DFT results

Ag2ZnF4 [Pbam] by r2SCAN → average volume per atom 13 Å³/atom